Calculated properties

At the HSE06 ΔSCF on r2SCAN+rVV10 geometries level, a surface O atom (bonded to 3 Hf, and to Si of the adsorbate; 1.1 Å below the adsorbate-free surface's top heavy atom) beside intact adsorbed SiH3(NiPr2) on hydroxylated monoclinic HfO2(-111), with 2.3 terminal OH and 2.3 bridging OH per nm² (coverage 0.76 per nm²) (remark: its lab check passed, but had no case like this) shows an O 1s core-level binding energy (CLBE, from the surface's pre-adsorption vacuum level, aligned to one measured peak) of 535.96 eV and an O 1s relative binding energy (substrate line set to zero) of 0.76 eV.